Calculated properties

formula	space group	case	functional	remark	result
ordered K0.5Li0.5BeP	P-3m1	-	DFT (PBEsol)	doubtful	hole eff. mass (directional harmonic avg.) 0.438 m0
ordered Cd0.5Zn0.5Se0.5Te0.5	Pmm2	-	DFT (r2SCAN)	-	lowest ω_opt(Γ) (< 0 if imaginary) 47.71 cm^-1; average lattice thermal conductivity at 300 K 5.946 W m⁻¹ K⁻¹; mean phonon thermal conductivity κph at 300 K, excluding phonon-isotope scattering 6.076 W m⁻¹ K⁻¹
Ni2CrS4	I-42m	-	vdW-DF-cx	-	cell volume per atom 17.5 Å^3/atom
strontium tin oxide	Cmcm	uniaxial [100] strain of +1.6%	DFT (r2SCAN)	-	longest Sr–neighbour distance in the first coordination sphere 2.649 Å; mean strain normal to the load axis -0.260 %
CuAl3	Pmmn	-	hybrid DFT (HSE06)	-	calculated band gap 0.00 eV
ordered Sc0.5Al0.5N	P3m1	-	WC	-	calculated band gap 3.10 eV
Sr2Sc2O5	C2/m	-	DFT (r2SCAN)	-	calculated lowest direct bandgap 3.976 eV
K2BaCdBiSb	I212121	-	vdW-DF3-opt1	doubtful: the gap is so narrow that the bands may be crossed or inverted	calculated lowest direct bandgap 0.284 eV